{"compound": "FeCo3N4", "space_group": "P-43m", "method": "r²SCAN", "mean atomic volume [Å3/atom]": 9.4}